Computed values

compound & space group & system & theory & remark & result \\
\hline
monoclinic hafnia & - & H at an interstitial site (Hᵢ), net magnetization 0 μB (q = +1), 1 μB (q = 0), metastable geometry for q = 0 & r²SCAN & one charge is never the lowest (negative U); one charge would lose its carrier to a band; the host also self-traps holes; such values missed their lab check & emission bandwidth at 0 K for hole capture by a center of charge 0 0.52 eV \\
alpha-aluminum oxide & - & Rh at an interstitial site (Rhᵢ), overall spin moment 2 μB when the defect charge is +1, 1 μB when it is 0 & r²SCAN & such values missed their lab check & emission bandwidth at 0 K for hole capture by a center of charge 0 0.64 eV \\
gallium(III) nitride (GaN) & - & complex of a vacant N site and substitutional Li on the Ga site (VN–LiGa), net magnetization 1 μB (q = 0), 0 μB (q = -1), metastable geometry for q = -1 & HISS & one charge is never the lowest (negative U); such values missed their lab check & photoluminescence linewidth at 0 K for recombination of a conduction-band electron with the defect in charge state 0 0.44 eV; emission bandwidth at 0 K for hole capture by a center of charge -1 0.42 eV \\
gallium(III) arsenide (GaAs) & - & substitutional Hf on the Ga site (HfGa), overall spin moment 0 μB when the defect charge is +1, 1 μB when it is 0 & HISS & such values missed their lab check & photoluminescence linewidth at 0 K for recombination of a conduction-band electron with the defect in charge state +1 0.10 eV; emission bandwidth at 0 K for hole capture by a center of charge 0 0.10 eV \\
beta-silicon nitride & P6₃/m & C at an interstitial site (Cᵢ), overall spin moment 0 μB when the defect charge is +2, 1 μB when it is +1 & HISS & such values missed their lab check & photoluminescence linewidth at 0 K for recombination of a conduction-band electron with the defect in charge state +2 0.40 eV \\
silicon (Si) & - & complex of O at an interstitial site and a substitutional Se dopant (Oᵢ–Se_Si), overall spin moment 1 μB when the defect charge is +1, 0 μB when it is 0 & r²SCAN & such values missed their lab check & photoluminescence linewidth at 0 K for recombination of a conduction-band electron with the defect in charge state +1 0.05 eV; emission bandwidth at 0 K for hole capture by a center of charge 0 0.05 eV \\
low quartz (silicon dioxide) & - & substitutional As on the O site (AsO), overall spin moment 1 μB when the defect charge is 0, 0 μB when it is -1 & HSE & a lower state was found; such values missed their lab check & photoluminescence linewidth at 0 K for recombination of a conduction-band electron with the defect in charge state 0 0.60 eV; emission bandwidth at 0 K for hole capture by a center of charge -1 0.61 eV \\
4H-silicon carbide & - & complex of H at an interstitial site and H at an interstitial site (Hᵢ–Hᵢ), overall spin moment 1 μB when the defect charge is -1, 0 μB when it is -2 & r²SCAN & one charge is never the lowest (negative U); the pair isn't bound at some charges; such values missed their lab check & photoluminescence linewidth at 0 K for recombination of a conduction-band electron with the defect in charge state -1 0.52 eV; emission bandwidth at 0 K for hole capture by a center of charge -2 0.34 eV \\
cubic diamond (carbon) & - & substitutional Cu dopant (CuC), overall spin moment 3 μB when the defect charge is 0, 2 μB when it is -1 & HSE & such values missed their lab check & photoluminescence linewidth at 0 K for recombination of a conduction-band electron with the defect in charge state 0 0.20 eV; emission bandwidth at 0 K for hole capture by a center of charge -1 0.23 eV \\
diamond-cubic Ge & Fd-3m & Rh on Ge's site, net spin 0 μB at charge +1 and 1 μB at charge 0 & r²SCAN & such values missed their lab check & photoluminescence linewidth at 0 K for recombination of a conduction-band electron with the defect in charge state +1 0.05 eV; emission bandwidth at 0 K for hole capture by a center of charge 0 0.05 eV \\
aluminum nitride (AlN) & - & substitutional Ni on the Al site (NiAl), overall spin moment 3 μB when the defect charge is 0, 2 μB when it is -1 & HSE & such values missed their lab check & photoluminescence linewidth at 0 K for recombination of a conduction-band electron with the defect in charge state 0 0.57 eV; emission bandwidth at 0 K for hole capture by a center of charge -1 0.55 eV \\
sinoite (disilicon dinitride oxide) & - & vacant O site (VO), overall spin moment 1 μB when the defect charge is -1, 0 μB when it is -2 & r²SCAN & a lower electronic state was found; such values missed their lab check & emission bandwidth at 0 K for hole capture by a center of charge -2 0.73 eV \\
zinc(II) oxide (ZnO) & - & oxygen divacancy (VO–VO), overall spin moment 1 μB when the defect charge is +3, 0 μB when it is +2 & DD-r2SCAN & one charge is never the lowest (negative U); the pair isn't bound at some charges; such values missed their lab check & photoluminescence linewidth at 0 K for recombination of a conduction-band electron with the defect in charge state +3 0.35 eV \\
HZO (HfZrO₄) & Pc & substitutional Pt on the Hf site (PtHf), net magnetization 1 μB (q = -1), 0 μB (q = -2), metastable geometry for q = -1 & HSE & such values missed their lab check & photoluminescence linewidth at 0 K for recombination of a conduction-band electron with the defect in charge state -1 0.58 eV \\
baddeleyite (zirconium dioxide) & - & substitutional Cr on the Zr site (CrZr), overall spin moment 2 μB when the defect charge is 0, 3 μB when it is -1 & HSE & such values missed their lab check & photoluminescence linewidth at 0 K for recombination of a conduction-band electron with the defect in charge state 0 0.65 eV \\
zircon-type hafnium orthosilicate & - & vacant O site (VO), overall spin moment 1 μB when the defect charge is -1, 0 μB when it is -2 & DD-r2SCAN & one charge is never the lowest (negative U); the spin is unsure; a lower electronic state was found; such values missed their lab check & emission bandwidth at 0 K for hole capture by a center of charge -2 0.51 eV \\